Simulation summary

Formula & Space group & System & Method & Remark & Result & experiment \\
\hline
β-Si$_{3}$N$_{4}$(0001) terminated with 6.0 NH$_{2}$ and 6.0 NH groups per nm² & - & reaction N-SiH2I* + N → N-SiHI* + NH (hydrogen abstraction by a radical; following N-H* + SiH2I2 → N-SiH2I* + HI; the grafted Si is bonded to one NH of the surface), slab area 1.50 nm² per cell & transition-state theory on RPBE//r2SCAN+rVV10 & not checked against measurements & log10 of the reaction rate per free site (s⁻¹) from the gas phase at 1 Torr and 100 °C 2.4; log10 of the reaction rate per free site (s⁻¹) from the gas phase at 1 Torr and 200 °C 2.8; log10 of the reaction rate per free site (s⁻¹) from the gas phase at 1 Torr and 300 °C 3.2; log10 of the reaction rate per free site (s⁻¹) from the gas phase at 1 Torr and 400 °C 3.4 & - \\
gaseous TaF2(NH2) & - & name: amidodifluorotantalum & B2GP-PLYP-D3(BJ)//ωB97X-D3(BJ) & - & singlet–triplet electronic energy gap (E$_{T}$ − E$_{S}$) 0.30 eV & - \\
IrCl(CO)$_{3}$/SiCl$_{4}$/H$_{2}$ thermal ALD process for IrSi on Si-terminated IrSi(011) (b < a < c) & - & doses: 10 Pa for 2 s then 100 Pa for 10 s then 100 Pa for 10 s, with 5 s purges & a mean-field microkinetic model on rev-vdW-DF2 (worse than guessing on published processes) & this model missed its lab check; growth from the precursor alone may be false; the model has no sink for the precursor's carbon, so any that stays limits growth; some by-products' volatility is assumed; saturation is unsure, as dense layers rebuild the surface; unlimited, CVD-like growth from an endless supply of gas, off the film's composition & net Ir growth per cycle at 400 °C 14 atoms/nm²; net Si growth per cycle at 400 °C 0.00 atoms/nm² & - \\
amorphous AlOF & - & top Al atom (originally bonded to 4 F and 2 O) carrying 1 PMe3, rebuilt surface geometry, in-plane cell area 1.39 nm² & r2SCAN+rVV10 & a state may be metastable; one site of one small amorphous model & Bader charge of the Al atom 2.56 e; total Bader charge of the ligands 0.14 e; displacement of the Al atom away from the surface 0.05 Å; minimum Al-surface bond length 1.79 Å; number of bonds still linking the Al atom to the surface 5 & - \\
conversion of surface-bound RuOF$_{4}$ and BH$_{2}$ into surface-bound RuOF$_{3}$ and BH$_{2}$F on Ru(0001) & - & - & harmonic transition-state theory on rev-vdW-DF2 & this method missed its lab check on barriers & log₁₀(k$_{1}$/s⁻¹), forward step, per site with θ = 1 for each adsorbed reactant, T = 200 °C 6.8; log₁₀(k$_{1}$/s⁻¹), forward step, per site with θ = 1 for each adsorbed reactant, T = 300 °C 8.0; log₁₀(k$_{1}$/s⁻¹), forward step, per site with θ = 1 for each adsorbed reactant, T = 400 °C 8.8 & - \\
H-terminated Ge(110) except at the reaction site & - & reaction SiH3CH3(g) → SiH2CH3* + H* (dissociative adsorption) at two bonded surface atoms (bare Ge and bare Ge), periodic surface cell, 1.36 nm² & rev-vdW-DF2//r2SCAN+rVV10 & r2SCAN+rVV10 missed its lab check on barriers & activation barrier relative to the adsorbed state 0.86 eV; ΔE‡ measured from the infinitely separated reactants 0.51 eV; backward reaction barrier 1.77 eV; overall activation energy, largest rise from any state to a later one 0.86 eV & - \\
amorphous In-Zn oxide (In:Zn = 1:2) & - & O atom (bonded to 1 In and 3 Zn at 1.92 to 2.18 Å), defect-free, quenched sample 1 & LAK on r2SCAN geometries & such values missed their lab check; a learned potential made the glass & ¹⁷O quadrupolar coupling constant C_Q -2.57 MHz & - \\
product complex for the gas-phase abstraction reaction TaI$_{5}$ + CH$_{3}$ → TaI$_{4}$ + CH$_{3}$I & - & doublet state & ωB97M-V//ωB97X-D3(BJ) & not checked against measurements; strong spin-orbit coupling is left out & relative enthalpy at 298 K (vs. separated reactants) -109.0 kJ/mol & - \\
otherwise clean Si(001)-2×1 & - & reaction BCl* → B* + Cl* (decomposition of an adsorbed fragment; the group's Cl moves to a surface Si atom that is two bonds from its site) bridging the two atoms of one dimer (Si and Si), 2.36 nm² cell & r2SCAN+rVV10 & - & TS distance between the Cl and Si atoms that become bonded 2.22 Å; R(B-Cl) in the transition-state geometry, bond broken 2.47 Å; lower bound on the TS imaginary frequency 189 cm⁻¹ & - \\
Σ13 (320)[001] symmetric tilt grain boundary in rock-salt MgO & - & - & HSE06 hybrid DFT & not checked against measurements & work of separation of the interface 1.38 J m-2 & - \\
gas-phase dissociative electron attachment e⁻ + HfMeF3 → HfMeF2 + F⁻ & - & - & PBE0-D3(BJ)//ωB97X-D3(BJ) & not checked against measurements & minimum energy thermochemically required for the reaction at 0 K 3.73 eV & - \\
gas-phase dissociative ionization e⁻ + BCl2(Me-amd) → BCl(Me-amd)⁺ + Cl + 2 e⁻ & - & Me-amd: N,N'-dimethylacetamidinato & r2SCAN-D4//ωB97X-D3(BJ) & not checked against measurements & minimum energy thermochemically required for the reaction at 0 K 9.89 eV & - \\
hexagonal LaOs$_{2}$ & P6$_{3}$/mmc & - & r2SCAN meta-GGA & - & unit-cell parameter a 5.340 Å; cell length c 9.318 Å & a = 5.419, c = 9.083 Å (MgZn2 type (C14)) \\
amorphous SiO$_{2}$ surface with an OH density of 4.1 nm⁻² & - & reaction O-[C3H9Si]* + MoO2Cl2 → O-MoOCl2(O[C3H9Si])* at a full inhibitor layer of (diethylamino)trimethylsilane (bound by SiMe3(NEt2) + H* → SiC3H9* + C4H11N; 2.8 per nm²), in-plane cell area 1.45 nm², pressure of the gas 10 Pa & transition-state theory on rev-vdW-DF2//r2SCAN+rVV10 & not checked against measurements; one patch of a glass that a learned potential made; the slab has a lower form; with estimated vibrations & log10 of the surface reaction rate constant relative to the adsorbed state, k in s⁻¹, T = 400 °C 0.4 & - \\
gas-phase dissociative electron attachment e⁻ + Mo(NtBu)2(NMe2) → Mo(NtBu)(NMe2)⁻ + NtBu & - & - & ωB97M-V//ωB97X-D3(BJ) & not checked against measurements & minimum energy thermochemically required for the reaction at 0 K 3.83 eV & - \\
Ce-doped m-HfO$_{2}$ (P21/c), 6.25 cat% Ce & - & in-plane lattice fixed to the polar phase's (001) plane at +2% biaxial strain, most stable orientation of this phase, one Hf$_{30}$Ce$_{2}$O$_{64}$ special quasirandom structure & r2SCAN meta-GGA & not checked against measurements & shortest edge length of the pseudo-cubic unit cell 5.156 Å; second-longest pseudocubic lattice parameter 5.159 Å; largest of the three pseudocubic cell lengths 5.374 Å & - \\